Computed values

Task: estimate the r²SCAN result for Co1 Rh6 V2 (space group Fmmm).
Answer: quadrupole coupling size (Co) 30.4 MHz and highest NQR line (Co) 6.19 MHz

Q: What does r2SCAN+rVV10 give for Cl4 Cs1 K1 Pb1 (space group I4mm)?
A: The formation energy is -1.88 eV per atom.

Task: estimate the HSE result for Pd2 Sn1 Sr2 (space group Fdd2).
Answer: calculated band gap 0.00 eV

Task: estimate the r2SCAN shifted to the HSE06 gap result for As5 La3 O12 (space group I-43m).
Answer: refractive index at long wavelengths 2.01, electronic permittivity 4.05, refractive index at 589 nm 2.07, Abbe number 23, onset of direct absorption at 1 per μm 4.31 eV and calculated onset above band gap 0.22 eV

Task: estimate the r²SCAN result for Nb9Ni4Si (space group I4/mcm).
Answer: absorption of a small sphere in water (400 to 700 nm) 11 μm²/μm³ and absorption of a small sphere in water (700 to 1350 nm) 3.1 μm²/μm³

Task: estimate the r²SCAN result for Ag5 Au1 Zn6 (space group Cmmm).
Answer: mean interband ε2 from 800 to 2500 nm 7.1

Task: estimate the r²SCAN result for Al2 Ir1 La8 (space group C2/m).
Answer: reflectance (450 nm) 61 %, reflectance (550 nm) 62 %, reflectance (633 nm) 62 % and reflectance (650 nm) 62 %

Task: estimate the r²SCAN result for Au4 Ge3 La2 Sb1 (space group P-4m2).
Answer: electrons per atom (filled shells, Sb 5p) 3.4 and band centre from the Fermi level (filled shells, Sb 5p) -3.85 eV

Q: What does r2SCAN+rVV10 give for Co1 Se1 (space group Pmmn)?
A: The plasma frequency is 1.60 eV, the rms Fermi velocity is 2.10 ×10⁵ m/s, the resistivity times mean free path is 42.6 ×10⁻¹⁶ Ω m², the lowest plasma frequency is 1.19 eV, the highest plasma frequency is 2.03 eV and the resistivity times mean free path along best axis is 27.8 ×10⁻¹⁶ Ω m².

Task: estimate the r2SCAN+U result for Cr1 Cu1 O2 (space group R-3m).
Answer: mean Bader basin volume (Cu) 14.2 Å³, mean Bader basin volume (Cr) 7.6 Å³ and mean Bader basin volume (O) 10.9 Å³

Q: What does r²SCAN give for Ag5 Ga4 (space group Immm)?
A: The colour CIELAB (L*) is 92, the colour CIELAB (a*) is -1, the colour CIELAB (b*) is 2 and the colour CIELAB (C*) is 2.

Task: estimate the r²SCAN result for Al1 Hf4 Pt1 (space group I422).
Answer: electrons per atom (filled shells, Hf 5d) 3.0, band centre from the Fermi level (filled shells, Hf 5d) -1.65 eV, electrons per atom (filled shells, Pt 5d) 8.8, band centre from the Fermi level (filled shells, Pt 5d) -4.46 eV, electrons per atom (filled shells, Al 3p) 2.5 and band centre from the Fermi level (filled shells, Al 3p) -2.76 eV